Calculated properties

crystal  space group  method  result
Nb2GeO6  Cc  HSEsol  calculated widest gap in the density of states around E_F 2.727 eV; calculated E_gap (HOMO-LUMO) 2.727 eV; G_Hill 65.03 GPa; E_VRH 164.4 GPa; isotropic Poisson ratio (VRH) 0.264
monoclinic GaAl3In2Se6  Cm  rev-vdW-DF2  harmonic mean of the directional hole effective masses 1.086 m0; formation energy referenced to the C2/m phases of InGa2Se3 and InAl2Se3 -8.394 meV per atom